Calculated properties

Task: estimate the ωB97M-V//ωB97X-D3(BJ) result for the unimolecular gas-phase decomposition of Mn(CF₃)(CO)₄ to Mn(CO)₄ + CF₃ (remark: not checked against measurements; a ground state's spin is unsure).
Answer: bond dissociation energy at 0 K 3.00 eV

Task: estimate the optB86b-vdW on r2SCAN geometries result for the Nbᵢ defect in hexagonal tantalum diboride (space group P6/mmm, #191) (remark: not checked against measurements; it pushes an atom of Ta off its site).
Answer: solution energy (against bulk Nb) 10.80 eV

Q: What does harmonic transition-state theory on optB88-vdW//rev-vdW-DF2 give for MoO₂Cl₂(a) → MoOCl₂(a) + O(a) on Si-terminated t-MoSi₂(112) predosed to a coverage of 7.3 H atoms/nm² (1.24 nm² cell) (remark: the same calculation in rev-vdW-DF2 missed its lab check on clean surfaces' barriers; the surface itself rearranges; the layer rearranges into a higher form than its reference, and a lower one may exist; may be too fast, as any rise to the separated fragments isn't counted)?
A: The log10 of the reaction probability per collision from the gas (300 °C, if the layer doesn't block it) is 0.0.

Q: What does r2SCAN give for an As dangling bond (backed by one Al, one Ga and one In) near the interface of Al₂O₃ on As-terminated In₀.₅Ga₀.₅As(001) (1.1 Å into the In0.5Ga0.5As from interface 1, the upper As-terminated (001) face of In0.5Ga0.5As against Al2O3, total charge 0, reaction: As-H + H2O → As-OH + H2) (remark: one path at one site in one model; an end point may not be fully relaxed; may include a change elsewhere in the stack; not checked against measurements)?
A: The energy of the initial state relative to the neutral passivated site alone and H2O in the gas is 0.04 eV.